DFT results

Crystal & Symmetry & Case & Method & Remark & ²⁵Mg Fermi contact term a_iso [MHz] & Dipolar hyperfine constant b(²⁵Mg) with A∥ = a + 2b [MHz] \\
\hline
α-aluminium oxide & R-3c & Mg(Al)–V(Al) complex, charge -1, spin 1/2, about C1 symmetry, nucleus: Mg with 5 O at 1.90 to 2.07 Å, part of the defect, 3.74 Å from the atom with the most spin & PBEsol on HSE06 geometries & the ground state is unsure; the isotropic part lacks core polarization & 0.12 & -0.07 \\
rock salt magnesia & - & V(Mg)–V(O) complex, charge -1, spin 1/2, about C4v symmetry, nucleus: Mg with 5 O at 2.02 to 2.14 Å, 3.12 Å from the atom with the most spin, mean of 4 alike & HSE06 & the isotropic part lacks core polarization & -14.9 & -1.51 \\
low quartz (silicon dioxide) & - & Mg(Si) center, charge -1, spin 1/2, about C1 symmetry, nucleus: Mg with 4 O at 1.84 to 2.01 Å, part of the defect, 2.01 Å from the atom with the most spin & DD-PBE0 on HSE06 geometries & HSE06, which gave the structure, may spread the hole too far; the isotropic part lacks core polarization & 2.51 & -0.28 \\
beta-silicon nitride & - & Mg(Si)–H(i) complex, charge 0, spin 1/2, about Cs symmetry, nucleus: Mg with 4 N at 1.92 to 2.07 Å and 1 H at 2.12 Å, part of the defect, 1.94 Å from the atom with the most spin & PBEsol on HSE06 geometries & the isotropic part lacks core polarization & 2.66 & -0.14 \\
IGZO (InGaZnO4) & P2/m & Mg(Zn)–O(i) complex, Ga and Zn ordered in rows, charge +1, spin 1/2, about Cs symmetry, nucleus: Mg with 6 O at 1.97 to 2.13 Å, part of the defect, 2.12 Å from the atom with the most spin & DD-PBE0 on HSE06 geometries & the isotropic part lacks core polarization & 2.34 & -0.25 \\